Q: What does HSE06 give for an O atom occupying a C lattice site paired with a C-on-Si antisite defect (O_{C}–C_{Si}) in 3C-SiC in F-43m (remark: at or just beyond a band edge in HSE06)?
A: The ε(+/0) − Ev is 2.22 eV and the Ec − ε(+/0) is 0.01 eV.